crystal, system, functional, work function with the adsorbate [eV]
Ru(0001) surface with a monolayer of hydrogen adsorbed at fcc hollow sites, "intact adsorbed benzotriazole, coverage 0.99 per nm²", r2SCAN on r2SCAN+rVV10 geometries, 4.82